Crystal, Space group, System, Functional, Remark, Highest phonon wavenumber at q = 0 (without LO–TO splitting) [1/cm]
D019 Fe3Ga, P63/mmc, +1.6% uniaxial strain along [0001], PBEsol, without LO-TO splitting, 301
tetragonal ZrTa₃Si₄Te₄, No. 107, -, HSE06+D3(BJ), without LO-TO splitting, 464
ZrPdAuSn, F-43m, on the lattice of ZrPdCuSn, PET-MAD-S 1.6 (machine-learned potential), without LO-TO splitting, 180
trigonal LiTlGeF₆, No. 149, -, PBEsol, without LO-TO splitting, 579
CoInSi, P21/m, +1% biaxial strain in the (010) plane, PET-OMat-S (machine-learned potential), without LO-TO splitting, 383
orthorhombic Zr₂TiN, No. 71, -, PET-MAD-S 1.6 (machine-learned potential), without LO-TO splitting, 638
tetragonal Ni₃Pd, No. 139, -, r²SCAN, without LO-TO splitting, 271
rhombohedral Rb₄MgP₂, No. 166, -, HSE06, without LO-TO splitting, 473